LiZn2GaSe4 [I-42m] by DFT-PBEsol -> Debye temperature from elastic constants 256.6 K
intermetallic SrPdAl<sub>3</sub> [Fmm2, no. 42] by DFT-PBEsol -> density of states N(E) averaged over approximately E<sub>F</sub> ± 0.4 eV 0.464 states/eV per atom
intermetallic ZrMoPt<sub>4</sub> [Pmmm, no. 47] by PET-MAD-S 1.6 (machine-learned potential) -> Voigt–Reuss–Hill shear modulus 94.35 GPa, Young's modulus (Voigt–Reuss–Hill average) 245.7 GPa, Poisson's ratio from the Hill-averaged bulk and shear moduli 0.302, v<sub>L</sub> (polycrystal) 4.472 km s⁻¹, polycrystalline shear wave velocity 2.381 km s⁻¹, Debye temperature from elastic constants 313.7 K
intermetallic MoNi<sub>3</sub>Al<sub>2</sub> [P4/mmm, no. 123] by rSCAN (remark: doubtful: it includes the strain energy of another functional's geometry) -> formation enthalpy -0.42 eV/atom